Calculated properties

| Crystal | Symmetry | Theory | Remark | me* [mₑ] |
|---|---|---|---|---|
| CsYIn2Br3Cl3 | No. 1 | PBEsol | - | 0.87 |
| CaSnS2 | No. 123 | HLE16 | - | 0.16 |
| AuInS2 | No. 166 | HSE06 | - | 0.22 |
| KRbLi2Cd2O4 | No. 8 | PBEsol | - | 0.28 |
| Sc2In2AlN5 | No. 160 | r2SCAN | - | 0.64 |
| Ba2Ag2O3 | No. 12 | PBEsol | - | 0.68 |
| ordered CdBr0.25Cl1.75 | No. 6 | r2SCAN+D4 | - | 0.37 |
| Ba3SrAu2O4Cl2 | No. 8 | r2SCAN | doubtful | 0.70 |
| Cs3Rb2AuSb2 | R-3m | N12 | - | 0.17 |
| MgCd2STe2 | No. 5 | PBEsol | - | 0.08 |
| YAl2ScO6 | No. 1 | optB88-vdW | - | 0.54 |
| TlPbGaH6 | No. 156 | r2SCAN | - | 0.48 |
| SrNiTeO6 | No. 149 | r2SCAN | - | 2.27 |
| RbCsZnO2 | I4mm | PBEsol | - | 0.52 |
| Bi6S2Se2Te5 | C2/m | rVV10 | - | 0.11 |
| CaInAlSe4 | No. 82 | mTASK | - | 1.01 |
| Rb6Cl2IBr3 | No. 5 | PBEsol | - | 0.37 |
| SrLi2O2 | No. 141 | r2SCAN+D4 | - | 0.46 |
| Ag2WTe4 | No. 121 | HSE06 | - | 0.61 |
| In4GaAlP2As4 | P1 | r2SCAN | - | 0.07 |
| Y2SSe2 | No. 71 | MS2 | - | 0.45 |
| BaSrCa2P2O | I4mm | r2SCAN | - | 0.28 |
| AsFCl2 | No. 8 | rVV10 | - | 0.92 |
| LaNiBi | F-43m | r2SCAN | - | 0.54 |